Hg2SeTe (space group R3m) by PBE => mean atomic volume 34 Å^3/atom
TaNb2WO8 (space group Cmm2, orthorhombic) by LDA => electronic density of states near the Fermi level (within about 0.4 eV) 0.421 states/eV per atom
PbZnTe2 (space group R-3m, rhombohedral), at 1 GPa by PET-OMat-S (machine-learned potential) => mean atomic volume 29 Å^3/atom
Ta3V3Sb2 (space group Pmm2, orthorhombic) by PET-OMat-S (machine-learned potential) => bulk modulus 161 GPa
TaWC2 (space group P4/mmm, tetragonal), +0.75% biaxial strain in the (001) plane by PBEsol => mean atomic volume 11 Å^3/atom
In3PSb2 (space group I-4m2, tetragonal) by PBE => crystal density 5.221 g/cm3, mean distance to the closest neighbouring atom 2.745 Å, a-axis lattice constant 4.525 Å, lattice parameter c 19.23 Å, average distance from the P site to its 4 nearest neighbors 2.655 Å
K2W3O9 (space group P-3m1, trigonal) by PET-OMAD-S (machine-learned potential) => c44 171.9 GPa, VRH Poisson's ratio 0.256, longitudinal wave velocity of the polycrystalline aggregate 7.269 km/s, polycrystalline transverse sound velocity 4.163 km/s, Debye temperature (elastic) 592.8 K
ordered Ta0.5Nb0.5C (space group P-6m2, hexagonal) by PBE => formation enthalpy -0.5 eV per atom
ordered Mg0.25Zn0.75Se (space group Pmm2, orthorhombic) by MACE-MPA-0 (machine-learned potential) => shear modulus (VRH average) 22.88 GPa, isotropic Young's modulus in the Voigt–Reuss–Hill (VRH) scheme 60.06 GPa, VRH Poisson's ratio 0.312, longitudinal wave velocity of the polycrystalline aggregate 4.302 km/s, polycrystalline transverse sound velocity 2.248 km/s, Debye temperature (elastic) 257.5 K
Sc2Zn3Sb4 (space group P-43m, cubic), at 1 GPa by HSE06 => theoretical minimum direct energy gap 1.650 eV
NiCu2Zn (space group P4/mmm, tetragonal), +1.6% uniaxial strain along [110] by LDA => electronic density of states near the Fermi level (within about 0.2 eV) 0.261 states/eV per atom, average vF 6.774 10⁵ m/s, strain energy 1.705 meV per atom, stress along the uniaxial loading direction (positive for tension) 3.126 GPa
NbSiC2 (space group P6_3mc, hexagonal) by PBEsol => formation enthalpy 0.1 eV per atom
FeRhPtAl (space group Pmmm, orthorhombic), +3% uniaxial strain along [010] by PBEsol => a-axis lattice constant 3.328 Å, lattice parameter b 4.115 Å, lattice parameter c 3.979 Å, crystal density 11.61 g/cm3, mean distance to the closest neighbouring atom 2.594 Å, d_min(Pt–first shell) 2.594 Å
ordered Mg0.5Zn0.5O (space group P3m1, trigonal) by PBEsol => me* 0.26 m_e
YTaBr7Cl (space group P1, triclinic) by optB88-vdW (remark: doubtful) => directionally averaged hole effective mass (harmonic mean) 1.600 m_e
PtSe2, 2D sheet, +1% uniaxial strain in its plane, at right angles to a shortest lattice vector, other dimensions held by HSEsol => ionization energy 6.2 eV